Li2IrCd [F-43m] by DFT-r2SCAN => electronic density of states near the Fermi level (within about 0.2 eV) 0.321 states/eV per atom, average band velocity magnitude at EF 5.739 10⁵ m/s
MgInP2C2 [Pmm2, no. 25] by DFT-PBEsol (remark: doubtful) => electronic density of states near the Fermi level (within about 0.2 eV) 0.292 states/eV per atom
TaVC2 (tantalum vanadium carbide) [P4/mmm, no. 123] by DFT-PBEsol => electronic density of states near the Fermi level (within about 0.2 eV) 0.506 states/eV per atom, average band velocity magnitude at EF 5.170 10⁵ m/s
D022 MoAl3 by RPBE => electronic density of states near the Fermi level (within about 0.2 eV) 0.787 states/eV per atom, average band velocity magnitude at EF 3.019 10⁵ m/s